First-principles data

Cs$_2$Te (dicesium telluride) in Fm$\bar{3}$m, no. 225 was studied in GW (G0W0@LDA), where its calculated minimum direct band gap equals 3.414 eV. Measurements on Cs2Te (Pnma) find a band gap of 3.2 eV (p-type). Within DFT-LDA, CuSe in P42/mmc is found to have a lowest ω$_{opt}$(Γ) (< 0 if imaginary) of 97.04 cm^-1. Within DFT (PBE), Al$_3$BN$_4$ in P$\bar{4}$3m, no. 215 is found to have a cell volume per atom of 9.4 Å³ per atom. Within DFT (PBE), N$_3$NbTiV in Imm2, no. 44 (+3% axial strain in the [100] direction) is found to have a DOS within ~0.2 eV of E$_F$ of 0.614 states/eV per atom, a DOS spin polarization near E$_F$ of 23.52 %, a maximum site-projected spin moment of 0.894 Bohr magnetons, an E(ε) − E(0) of 9.287 meV per atom and a uniaxial stress σ (positive in tension) of 9.664 GPa. Within DFT (PBEsol), cubic tricobalt tetraoxide (-1.5% (111) biaxial strain) (remark: not the ground state) is found to have a unit cell dimension a of 7.943 Å, a calculated density of 6.387 g/cm^3, a mean NN distance of 1.887 Å, a shortest Co–neighbor distance in the first coordination shell of 1.885 Å, a first-shell Co bond distance (max.) of 1.899 Å and a (111) out-of-plane strain of 1.524 %. In experiments on unstrained Co3O4 (Fd-3m), the density is 6.07 g/cm³ (288 to 298 K). In experiments on unstrained Co3O4 (spinel, Fd-3m), a = 8.084 Å. Within rev-vdW-DF2, AlAs$_6$B$_5$ in Amm2, no. 38 is found to have a formation energy of 0.47 eV atom⁻¹. Within SCAN, CuIn$_2$Te$_4$ in I$\bar{4}$, no. 82 is found to have a DOS within ~0.2 eV of E$_F$ of 0.498 states/eV per atom. Within DFT-LDA, AsGa$_7$Sb$_6$ in R3m, no. 160 is found to have a DOS within ~0.4 eV of E$_F$ of 0.039 states/eV per atom. Ag$_2$Ga$_2$SSe$_3$ in P3m1, no. 156 was studied in PBE+D3(BJ), where its DOS within ~0.2 eV of E$_F$ equals 0.406 states/eV per atom. EuH2 in Fm-3m was studied in DFT (r2SCAN), where its formation energy equals -0.68 eV atom⁻¹. Within DFT-LDA, Ta$_2$O$_5$ (tantalum(V) oxide) in Pmm2, no. 25 is found to have a first-shell Ta bond distance (max.) of 2.288 Å. Within DFT (PBE), Au$_2$K$_3$O$_2$Rb$_3$ in P$\bar{4}$m2, no. 115 (-1.2% axial strain in the [110] direction) is found to have a unit cell dimension a of 5.461 Å, a c lattice constant of 10.95 Å, a calculated density of 4.067 g/cm^3, a mean NN distance of 2.933 Å, a shortest K–neighbor distance in the first coordination shell of 2.650 Å and a first-shell K bond distance (max.) of 2.731 Å.